Calculations on the reaction Mg-O + H2 → Mg-H + H-O of one molecule with one Mg-O bond in amorphous phase of MgSiO3 (product configuration, at one 1.91 Å Mg–O bond chosen for a low transition state, attacked Mg bonded to 5 O, leaving O bonded to 1 Si and 2 Mg at 88° and 170° to it) with r2SCAN+rVV10 (remark: a learned potential made the glass; other bonds change too; the attacked bond doesn't fully break) yield a leaving-group distance d(Mg–O_lg) at the attacked Mg of 2.19 Å, an interatomic distance from the attacked Mg center to the attacking H of the reacting molecule of 1.88 Å, a distance between the molecule's attacking and transferred hydrogen atoms of 2.48 Å and an internuclear distance r from the migrating H to the leaving-group O of 0.98 Å.